Formula & Case & Theory & Remark & Result \\
\hline
amorphous Ga-Zn oxide (Ga:Zn = 5:1) & Ga atom (bonded to 4 O; 1.65 Å from the defect) at an O vacancy (charge +2; the missing O was bonded to 2 Ga and 1 Zn; nearest metals Ga at 1.6 Å, Ga at 2.4 Å, Zn at 2.8 Å, Ga at 3.4 Å and Ga at 3.6 Å) & r2SCAN & such values missed their lab check; a learned potential made the glass & quadrupole coupling C_Q of ⁷¹Ga -10.2 MHz; field-gradient asymmetry η 0.35 \\
indium gallium oxide (amorphous, 1 In per 5 Ga) & Ga atom (bonded to 5 O at 1.87 to 2.13 Å), defect-free, quenched sample 3 & HSE06 on r2SCAN geometries & such values missed their lab check; a learned potential made the glass & quadrupole coupling C_Q of ⁷¹Ga -18.0 MHz \\
amorphous phase of In-Ga-Zn-O with 1:4:1 cation stoichiometry & Ga atom (bonded to 5 O; 2.72 Å from the defect) at interstitial H (charge +1; as a hydroxyl; nearest metals Ga at 2.4 Å, Ga at 2.4 Å, Ga at 2.7 Å, In at 3.1 Å and Ga at 3.1 Å) & r2SCAN & such values missed their lab check; a learned potential made the glass & quadrupole coupling C_Q of ⁷¹Ga -9.3 MHz; field-gradient asymmetry η 0.10 \\